Calculated properties

SOGGA gives Cd substituting for In in LaScIn (P4/nmm) (1 in 8) (remark: doubtful: it includes the strain energy of another functional's geometry) a ΔE_sub of 0.67 eV.

PET-OMAD-S (machine-learned potential) gives the (10-10) trigonal Mg2Ag3In surface (#164) (8.1-Å-thick slab) a surface energy γ of 0.87 J/m2.

vdW-DF2 gives the (100) tetragonal ordered ZnS0.8Se0.2 surface (#119) (7.7-Å-thick slab) an ionisation energy of 6.19 eV.

PBEsol gives hexagonal VNiGa (#187) a C13 of 111.8 GPa, a C33 of 261.5 GPa, a C44 of 64.24 GPa, an isotropic Poisson ratio (VRH) of 0.319, a longitudinal wave speed cL in a polycrystal of 5.973 km s⁻¹ and an isotropic aggregate VS of 3.077 km s⁻¹.

rev-vdW-DF2 gives AlNiTe2Br2 (P-1) a theoretical density of 5.469 g/cc, a mean NN distance of 2.531 Å, an a-axis lattice constant of 6.117 Å, a lattice parameter b of 7.517 Å, a cell parameter along the c axis of 7.637 Å and an average bond length from Ni to its 6 closest atoms of 2.635 Å.

PBEsol predicts that lithium incorporated on the zinc sublattice (LiZn) in tetragonal Hf2Co2Pt2ZnAl (#115) (sublattice concentration 1/4) has an average DOS within approximately ±0.4 eV of the Fermi level of 0.574 states/eV per atom, a spin polarization near the Fermi level of -6.26 %, a net spin magnetisation per cell of 8.838 Bohr magnetons and a highest spin moment of any atom of 1.019 Bohr magnetons.

PBEsol predicts that orthorhombic CsBi2F7 (#65) has a direction-averaged hole mass mh (harmonic mean) of 0.789 m_0, a modulus of rigidity (Hill average) of 17.04 GPa, an E_VRH of 45.88 GPa, an isotropic Poisson ratio (VRH) of 0.347 and a longitudinal wave speed cL in a polycrystal of 3.532 km s⁻¹.

HSE06 predicts that the (010) surface of Hf2TiN (Immm) (6.1 Å film) (remark: doubtful: it includes the strain energy of another functional's geometry) has a surface energy γ of 2.02 J/m2.

HSE12 gives the (11-20) rhombohedral BaHfP2 surface (#166) (3.9-Å-thick slab) (remark: doubtful: this k-mesh is coarse for a metal) an ionisation energy of 4.32 eV.

r2SCAN predicts that a neutral vacant nickel site (VNi) (site 1 of 3) in tetragonal Ca2Ni4InSb3 (#115) (30-atom simulation cell) has an average DOS within approximately ±0.4 eV of the Fermi level of 0.535 states/eV per atom.

r2SCAN gives Bi substituting for Al in CsCl-type IrAl (1 in 16) an average DOS within approximately ±0.4 eV of the Fermi level of 0.501 states/eV per atom.

HSE06 gives monoclinic ordered In0.2Ga0.2Al0.6Sb (#8) a calculated maximum bandgap in the neighbourhood of the Fermi energy of 1.379 eV and a calculated energy of the lowest unoccupied state relative to the highest occupied state of 1.379 eV.

HSE06 predicts that Se substituting for O (site 3 of 4) in Be2La2O5 (C2/c) (1 in 20) has a calculated maximum bandgap in the neighbourhood of the Fermi energy of 4.770 eV and a calculated energy of the lowest unoccupied state relative to the highest occupied state of 4.770 eV.

SG4 predicts that monoclinic ordered BaHf0.5Zr0.5Sn2O7 (#5) has a direction-averaged hole mass mh (harmonic mean) of 2.476 m_0 and an enthalpy of mixing ΔH_mix from the C2 end members BaZrSn2O7 and BaHfSn2O7 of 0.114 meV atom⁻¹.

r2SCAN predicts that arsenic incorporated on the sulfur sublattice (AsS) (site 3 of 6) in monoclinic Ge3Bi2S6 (#8) (sublattice concentration 1/18) (remark: doubtful: it includes the strain energy of another functional's geometry) has a ΔE_sub of 0.32 eV.

r2SCAN predicts that niobium incorporated on the tantalum sublattice (NbTa) in a sheet of TaSe2 (sublattice concentration 1/12) (remark: doubtful: the cells may differ in a second way, such as a distortion that only some of them made, so their differences needn't come from the stated change) has a thickness between the outermost atoms of 3.438 Å and an average of the 6 shortest interatomic distances from the doping site of 2.623 Å.

LDA gives the (010) monoclinic Mg3S2Se surface (#9) (6.1-Å-thick slab) an electron affinity of 3.50 eV.

r2SCAN gives orthorhombic Ti3MoAlCo (#38) a formation energy from the elements of -0.32 eV/atom.

rev-vdW-DF2 predicts that hexagonal MoSeTe (#186) has a calculated minimum vertical band gap of 1.240 eV.

HSE06+D3(BJ) gives a sheet of HfNbS2Te2 (P2/m) (2 layers) an average DOS within approximately ±0.2 eV of the Fermi level of 0.463 states/eV per atom.

r2SCAN predicts that Ta4N5 (I4/m) has an average DOS within approximately ±0.4 eV of the Fermi level of 0.176 states/eV per atom.

HSE06 predicts that Mg4TeS3 (Amm2) has a calculated electronic band gap of 2.97 eV.

r2SCAN+rVV10 predicts that MnS2O6F2 (P-3) has a formation energy from the elements of -1.80 eV/atom.

r2SCAN+SOC gives the (001) orthorhombic ScCuGa2 surface (#63) (9.5-Å-thick slab) an E_vac − EF of 4.36 eV.

PBEsol predicts that the (101) tetragonal Ni2TlSe2 surface (#139) (7.3-Å-thick slab) has an E_vac − EF of 4.83 eV.

HSE06 predicts that monoclinic Fe2P2O7 (#14) has a magnetization M of 0.73 Bohr magnetons per atom.

HSE06 predicts that the (10-10) rhombohedral Rb2CdSnCl6 surface (#148) (4.4-Å-thick slab) has a surface energy γ of 0.06 J/m2.

HSE06 predicts that the (110) tetragonal VW2GeSi5 surface (#107) (4.5-Å-thick slab) (remark: doubtful: it includes the strain energy of another functional's geometry) has a surface energy γ of 2.32 J/m2.

r2SCAN gives Zn3S2Se (P3m1) an a-axis lattice constant of 3.874 Å and a cell parameter along the c axis of 9.497 Å.

r2SCAN predicts that calcium incorporated on the yttrium sublattice (CaY) (site 1 of 3) in monoclinic Y3Sc2InN6 (#5) (sublattice concentration 1/9) has an a-axis lattice constant of 5.839 Å, a lattice parameter b of 10.03 Å, a cell parameter along the c axis of 5.796 Å, an average of the 6 shortest interatomic distances from the doping site of 2.436 Å and a relative change in mean atomic volume of -0.001 %.

MEAM (force field) gives Co3Cu (P4/mmm) a C44 of 84.82 GPa, an isotropic Poisson ratio (VRH) of 0.315, a longitudinal wave speed cL in a polycrystal of 5.747 km s⁻¹, an isotropic aggregate VS of 2.987 km s⁻¹ and an elastic Debye temperature θD of 443.0 K.

vdW-DF-cx predicts that a neutral vacant zirconium site (VZr) in tetragonal ZrOS (24-atom simulation cell) (remark: doubtful: the moment doesn't fit the electron count, so bands are partly filled on this k-mesh) has a net spin magnetisation per cell of 0.663 Bohr magnetons and a highest spin moment of any atom of 0.057 Bohr magnetons.